## Tl5AlGa3Hf3 (No. 22)
LDA results
DOS within ~0.4 eV of EF: 0.345 states/eV per atom

## CaO4(110) surface (No. 10), film 9.1 angstroms in thickness
r²SCAN results
workfunction: 5.35 eV